First-principles data

At the DFT (PBEsol) level, ScGe$_3$O$_6$H$_3$ (space group R3m, No. 160) (at 6 GPa) shows a CBM effective mass of 0.65 m₀.
At the r2SCAN meta-GGA level, SrCr$_2$O$_5$ (space group P2$_1$/m, No. 11) shows a CBM effective mass of 3.54 m₀.
According to HSE06 hybrid DFT, Ca$_2$Sr$_2$SiGe (space group P-4m2, No. 115) (remark: doubtful) has a CBM effective mass of 0.45 m₀.
At the optB88-vdW level, Pb3BeS4 (space group P4/mmm) shows a CBM effective mass of 0.45 m₀.
According to r2SCAN meta-GGA, Sn$_2$Pb$_3$Se$_2$Te$_3$ (space group R-3m, No. 166) (remark: doubtful) has a CBM effective mass of 0.14 m₀.
According to rVV10, C$_{10}$H$_2$I$_2$O$_2$S$_2$ (space group C2/c, No. 15) has a CBM effective mass of 4.30 m₀.
At the r2SCAN meta-GGA level, BaZrO3 (space group I4/mcm) (+6.75% shear strain between [100] and [001]) shows a CBM effective mass of 0.51 m₀.
At the rVV10 level, silicon tetrafluoride (SiF$_4$) (space group C2/c, No. 15) (+2% biaxial strain in the (001) plane) shows a CBM effective mass of 0.63 m₀.
At the HSE03 level, GaAlBAs$_3$ (space group Cm, No. 8) (remark: doubtful) shows a CBM effective mass of 0.33 m₀.
At the WC level, BeHgMg₂Te₄ (space group P3m1) shows a CBM effective mass of 0.10 m₀.
According to HSE06 hybrid DFT, C4H10Cl2N10Zn (space group C2/c) (remark: doubtful) has a CBM effective mass of 9.11 m₀.
At the DFT (PBEsol) level, Rb$_2$TeCl$_4$Br$_2$ (space group I4/mmm, No. 139) (+1.6% uniaxial strain along [110]) shows a CBM effective mass of 0.47 m₀.